Simulation summary

When the (001) surface of ZrVSb in I4/mmm, no. 139 (14.3 Å film) is calculated with BLYP (remark: doubtful: it includes the strain energy of another functional's geometry), the surface energy is 0.72 J/m².
We ran GGA-PBEsol on the (0001) surface of Ca2RuZn6 in P-3m1, no. 164 (17.4 Å film) and found that its surface energy is 0.93 J/m².
When the (001) surface of TaNi in P4/nmm, no. 129 (11.5 Å film) is calculated with HISS+SOC (remark: doubtful: it includes the strain energy of another functional's geometry), the surface energy is 3.92 J/m².
We ran SOGGA on the (010) surface of NiPS in P2_1/c, no. 14 (10.9 Å film) (remark: doubtful: it includes the strain energy of another functional's geometry) and found that its surface energy is 0.74 J/m².
We ran PET-OMat-S (machine-learned potential) on the (100) surface of CdSnZn2Te4 in I-4, no. 82 (16.3 Å film) and found that its surface energy is 0.22 J/m².
When the (110) surface of SrAu2Ge2 in P4/nmm, no. 129 (6.7 Å film) is calculated with GGA-PBEsol, the surface energy is 0.91 J/m².
We ran HISS on the (110) surface of Ba2Cd in I4/mmm, no. 139 (17.8 Å film) (remark: doubtful: it includes the strain energy of another functional's geometry) and found that its surface energy is 0.36 J/m².
We ran r²SCAN on the (100) surface of RbNa2SbO4 in I-42m, no. 121 (14.9 Å film) and found that its surface energy is 0.57 J/m².